Calculated properties

In6WO12 in R-3, +1.5% biaxial strain in the (0001) plane by DFT (LDA) -> calculated band gap 1.83 eV
Sr2ZrRuO6 in P4/mbm, -1% uniaxial strain along [110] by DFT (r2SCAN) -> calculated band gap 0.00 eV
Ag2ClBr in R-3m, -1.5% biaxial strain in the (0001) plane by PBE0@PBE -> calculated band gap 2.84 eV
Si2C in P-3m1 by DFT (LDA) -> calculated band gap 0.00 eV